hydroxyl-covered m-HfO2(-111) with terminal OH at 2.3/nm², bridging OH at 2.3/nm² and H2O at 2.3/nm², Cl atom (bonded to Si, and to Hf of the surface; accepting an H bond from O) of intact adsorbed SiMe3Cl, coverage 0.76 × 10¹⁴ cm⁻² by r2SCAN ΔSCF on r2SCAN+rVV10 geometries (remark: its lab check passed, but had no case like this) => core-level Cl 2p3/2 binding energy (from the vacuum level of the adsorbate-free surface, calibrated to one measured line) 205.00 eV
Co diffusion along the (11-22)[1-100] symmetric tilt grain boundary in hcp Ru by DFT (r2SCAN) (remark: this method missed its lab check) => activation energy including any defect formation (along [1-100]) 4.18 eV, activation energy including any defect formation (along [11-2-3]) 3.53 eV, activation energy in the easiest direction minus the bulk's -1.27 eV, activation energy in the easiest direction minus the bulk's, plus the segregation energy -1.43 eV
SiO2 on (001)-oriented Si, added Sb atom (bonded to 3 Si at 2.57 to 2.63 Å; 0.3 Å into the Si from the interface) at a Si dangling bond (backed by three Si, a model of the Pb1 centre) with Sb in place of the Si (charge 0; 0.3 Å into the Si from the interface) in a stack by r2SCAN ΔSCF on HSE06 geometries (remark: atoms' shifts narrowly missed their lab check; one small model of the interface) => difference of the Sb 3d binding energy from that of gaseous SbH3 (the solid's counted from the valence band maximum of Si, and the gas's from the vacuum level) -7.87 eV
In-Zn-O in the amorphous phase (In:Zn at. ratio 2:1), O atom (bonded to 4 In; 3.60 Å from the defect) at an O vacancy holding two H (charge +2; as one H on metal and a hydroxyl; the missing O was bonded to 4 In; nearest metals In at 1.9 Å, In at 2.4 Å, In at 2.5 Å, In at 2.9 Å and Zn at 3.5 Å) by HSE06 on r2SCAN geometries (remark: such values missed their lab check; a learned potential made the glass) => quadrupole coupling C_Q of ¹⁷O -1.70 MHz
pristine wurtzite ZnO(10-10), ligand transfer O* + BF3 → O-BF2* + F*, which hands F to a top Zn atom (originally bonded to 3 O), 1.34 nm^2 surface supercell by HSE06-D3(BJ)//r2SCAN+rVV10 (remark: not checked against measurements; a higher saddle may lie on the way; the saddle covers only a later part of the step) => transition-state energy (relative to the separated reactants) -1.27 eV
Lu2Ni2In in Cmmm, with the a axis shorter than b by DFT (r2SCAN) (remark: not checked against measurements) => Fermi surface area summed over both spins 23.0 Å⁻², mean Fermi velocity 6.16 ×10⁵ m/s, density of states at the Fermi level 0.477 states/(eV atom)
orthorhombic rhodium silicide in Pnma, orthorhombic, Sn diffusing by the vacancy mechanism, Si-site species + V_Si pair, cell setting b < a < c, chemical-potential range cut off by elemental precipitation or spontaneous vacancies, stability against other compounds not imposed by DFT (r2SCAN) (remark: this method missed its lab check; diffusion in real samples may be far faster) => activation energy of diffusion with equilibrium vacancies (Rh-rich) 2.46 eV, activation energy of diffusion with equilibrium vacancies (Si-rich) 4.15 eV
SiC (polytype 4H, P63mc) with 7.6×10²⁰ cm⁻³ of Zn impurities at 1.56% occupancy of the Si sublattice, periodic charge-neutral dopants, site bordering 4 C (h), lattice of the undoped crystal from r2SCAN, site point group 3m by DFT (r2SCAN) (remark: not checked against measurements; another form is close in energy, and other methods may prefer it) => mean nearest-neighbor distance of Zn 2.038 Å, shortest nearest-neighbor distance of Zn 2.019 Å, longest nearest-neighbor distance of Zn 2.045 Å, displacement of Zn from the lattice site 0.02 Å, magnetic moment per dopant 1.99 μB, mean nearest-neighbor distance of the replaced atom in the undoped host 1.888 Å
Mo2C in Pbcn, dissolved Bi, rich limits set by the pure elements or spontaneous vacancies, ignoring other compounds by RPBE on r2SCAN geometries (remark: the same calculation in r2SCAN missed its lab check; this route is in doubt) => equilibrium activation energy of diffusion by Mo vacancies, from its most stable site (Mo-rich) 4.44 eV, equilibrium activation energy of diffusion by Mo vacancies, from its most stable site (C-rich) 4.16 eV
reaction NiCl2* + Si* → NiCl* + SiCl* on Ni-terminated δ-Ni2Si(100) (axes b < a < c) precovered with 13.4 Si per nm², cell cross-section 1.05 nm^2 by rev-vdW-DF2 (remark: this method missed its lab check on clean surfaces' barriers; the clean surface's value is doubtful; the barrier may be too low, as DFT didn't follow the whole path) => energy of the transition state less that on the clean surface, both relative to the gas 0.83 eV
zinc-blende Si0.5Ge0.5 in F-43m, cubic, Au substitutional on Si, ordered alloy, lowest-energy configuration for each charge state by hybrid DFT (HSE06) (remark: the spin is unsure; not checked against measurements) => lowest principal value of the elastic dipole (positive if it expands the crystal) (charge +1, Fermi level at the valence band top) -1.7 eV, middle principal value of the elastic dipole (positive if it expands the crystal) (charge +1, Fermi level at the valence band top) -1.7 eV, highest principal value of the elastic dipole (positive if it expands the crystal) (charge +1, Fermi level at the valence band top) 11.9 eV
In-Zn-O in the amorphous phase (In:Zn at. ratio 1:3), O atom (bonded to 1 In and 3 Zn at 1.94 to 2.10 Å), quenched structure 5, no defects by DFT (r2SCAN) (remark: such values missed their lab check; a learned potential made the glass) => quadrupole coupling C_Q of ¹⁷O 1.19 MHz, field-gradient asymmetry η 0.83